Simulation summary

Formula  Symmetry  Case  Method  Result
CsNaCa2Bi2  P-3m1  -  r2SCAN  volume 40.2 Å³/atom
LaCuIn  P-62m, no. 189  -  r2SCAN  net magnetic moment 0.00 μB/atom
AuI2Br  P-1, no. 2  -  r2SCAN+D4  net magnetic moment 0.00 μB/atom
MnSiF6  P63/m, no. 176  double counting: following, kelvin: 600  PBEsol+DMFT at 600 K  magnetic ions' share of the states at the poorer edge of the gap by DMFT, taken as 0 if there is no gap or a wide band sets it 0.0 %